We ran GGA-PBEsol on the BaMgAuGa₂(100) surface [No. 44] (11.1 Å film) and found that its surface energy is 0.9 J/m2.
We ran r²SCAN on the Ca₂ZnGa₆(110) surface [No. 12] (20.1 Å film) and found that its surface energy is 0.8 J/m2.
We ran GGA-PBEsol on the (001) surface of YAgS2 [P-421m] (16.3 Å film) and found that its surface energy is 0.6 J/m2.
When the Cu₂Sn₃(0001) surface [No. 167] (10.5 Å film) is calculated with BEEF-vdW (remark: doubtful: it includes the strain energy of another functional's geometry), the surface energy is 0.7 J/m2.
When the (101) surface of Zr2Ni2Ag [P4/mbm] (8.9 Å film) is calculated with r²SCAN+rVV10, the surface energy is 2.2 J/m2.
When the Rb₂NbO₃F(100) surface [No. 107] (8.0 Å film) is calculated with GGA-PBEsol, the surface energy is 0.5 J/m2.
When the (10-10) surface of Bi2AsTe [R-3m] (5.2 Å film) is calculated with r²SCAN, the surface energy is 0.2 J/m2.
We ran GGA-PBEsol on the (001) surface of MgB4 [Pnma] (3.7 Å film) and found that its surface energy is 2.3 J/m2.
When the Ti₂NiAl(100) surface [No. 139] (8.2 Å film) is calculated with LDA (remark: doubtful: it includes the strain energy of another functional's geometry), the surface energy is 2.1 J/m2.
We ran MACE-MPA-0 (machine-learned potential) on the Hf₂TaC₂N(112̄0) surface [No. 156] (8.0 Å film) and found that its surface energy is 2.8 J/m2.
When the CsCl₂(110) surface [No. 139] (10.0 Å film) is calculated with HSE, the surface energy is 0.1 J/m2.
We ran GGA-PBEsol on the hcp Ca(0001) surface (9.6 Å film) and found that its surface energy is 0.5 J/m2.
When the (100) surface of PrTiGe [P4/nmm] (4.0 Å film) is calculated with GGA-PBEsol, the surface energy is 1.5 J/m2.
When the (11-20) surface of MgLaPd2 [R-3m] (9.0 Å film) is calculated with HISS (remark: doubtful: it includes the strain energy of another functional's geometry), the surface energy is 1.1 J/m2.
We ran HSE on the CuMnBiSe₃(001) surface [No. 11] (16.5 Å film) (remark: not the ground state) and found that its surface energy is 0.4 J/m2.
We ran r²SCAN on the LuAgTe₂(001) surface [No. 113] (9.2 Å film) and found that its surface energy is 0.4 J/m2.
We ran GGA-PBEsol on the (100) surface of CsAc2F7 [Cmmm] (15.5 Å film) and found that its surface energy is 0.3 J/m2.
We ran LDA on the AgCuO₂(001) surface [No. 14] (4.8 Å film) (remark: doubtful: it includes the strain energy of another functional's geometry) and found that its surface energy is 0.9 J/m2.
We ran MS-B86bl on the (100) surface of LaScPt2Zn [I-4m2] (8.1 Å film) (remark: doubtful: it includes the strain energy of another functional's geometry) and found that its surface energy is 1.2 J/m2.
When the (10-10) surface of La3AuAl3Si2 [P-62m] (12.5 Å film) is calculated with r²SCAN+SOC (remark: doubtful: it includes the strain energy of another functional's geometry), the surface energy is 0.9 J/m2.
We ran GGA-PBEsol on the (100) face of okayamalite (Ca₂B₂SiO₇) (3.5 Å film) and found that its surface energy is 1.0 J/m2.
We ran PBEsol+D3(BJ)-ATM on the (11-20) surface of UCu2P2 [P-3m1] (3.8 Å film) (remark: doubtful: it includes the strain energy of another functional's geometry) and found that its surface energy is 1.8 J/m2.
We ran HSE on the RuCoCu₂Al₆(112̄0) surface [No. 156] (6.1 Å film) (remark: doubtful: it includes the strain energy of another functional's geometry) and found that its surface energy is 1.7 J/m2.
When the In₅N₂P₂Sb(100) surface [No. 119] (7.8 Å film) is calculated with vdW-DF3-opt2 (remark: doubtful: it includes the strain energy of another functional's geometry), the surface energy is 0.6 J/m2.